Simulation summary

Calculations on a neutral vacancy on the Ag sublattice (site 1 of 2) in Ag3Au12Mn [P4/mmm] (32-atom cell, from the pure elements) with PET-OMat-S (machine-learned potential) yield an energy of formation of 0.6 eV.